Computed values

| Compound | Functional | Remark | E<sub>elec</sub>(products) − E<sub>elec</sub>(reactants) [eV] | Thermodynamic driving force as ΔG of reaction at 200 °C, each gas at 1 bar [eV] | Thermodynamic driving force as ΔG of reaction at 300 °C, each gas at 1 bar [eV] | Thermodynamic driving force as ΔG of reaction at 400 °C, each gas at 1 bar [eV] |
|---|---|---|---|---|---|---|
| Ru(CH<sub>2</sub>CHCHCH<sub>2</sub>)(CO)<sub>3</sub>(g) + 4/3 HCHO(g) = Ru(s) + 2 C<sub>2</sub>H<sub>2</sub>(g) + 13/3 CO(g) + 7/3 H<sub>2</sub>(g) | RPBE//rev-vdW-DF2 | this method missed its lab check, putting depositions too far uphill | 6.91 | 1.86 | 0.97 | 0.07 |
| reaction MoOCl4(g) + 4/3 (CH3)2NNH2(g) → Mo(s) + 4/3 CH3NCH2(g) + 2/3 N2(g) + 1/2 O2(g) + 4 HCl(g) | r2SCAN+rVV10//rev-vdW-DF2 | this method missed its lab check, putting depositions too far uphill | 4.15 | 0.76 | 0.16 | -0.43 |